DFT results

NiMnF4 in Cmmm, No. 65, neutral Ni vacancy, 24-atom cell by WC => net μ_spin per cell 12 Bohr magnetons, largest local magnetic moment (spin contribution) 4.119 Bohr magnetons
ZnK4P2 in R-3m, No. 166, (11-20) surface, 13.9 Å film by HSE06@PBE => calculated minimum direct band gap 1.131 eV